Calculated properties

C₆H₁₀ClNO₂ (P1̄, #2)
functional: r2SCAN+D3(BJ)
remark: doubtful
hole mass (harmonic mean over directions): 4.268 m_e

Ta₂MoO₈ (Cmm2, #35), at 10 GPa
functional: optB88-vdW
hole mass (harmonic mean over directions): 2.222 m_e